r2SCAN meta-GGA predicts that CrRh (space group P4/mmm, #123) has a DOS within ~0.2 eV of EF of 0.784 states/eV per atom and a Fermi velocity averaged over the Fermi surface of 4.633 10⁵ m/s.